## bilayer of a-Al$_2$O$_3$ on top of a-In$_3$GaZn$_2$O$_8$, added Ti atom (bonded to 5 O at 1.74 to 2.08 Å; 2.3 Å into the amorphous In3GaZn2O8 from the interface) at Ti on In's site with added H (charge +2; 1.9 Å into the amorphous In3GaZn2O8 from the interface) in a stack
PBEsol ΔSCF on HSE06 geometries results
remark: atoms' shifts narrowly missed their lab check; one small model of the interface; a final state kept from drawing electrons into an empty level
Ti 2p3/2 BE vs. amorphous In$_3$GaZn$_2$O$_8$ VBM (calibrated to one measured line): 456.81 eV